Crystal, Space group, Case, Theory, Result
orthorhombic Pb2ZrTiO6, #38, -, DFT (r2SCAN), m_e* 0.94 m_0
monoclinic Na6SiWO8, #3, -, PET-OMat-S (machine-learned potential), bulk modulus B_0 57 GPa
LiNiI4, -, sheet, DFT (LDA), calculated energy band gap 0.00 eV
tetragonal Fe4Mn, #139, -, PET-OMat-S (machine-learned potential), formation energy from the elements 0.03 eV per atom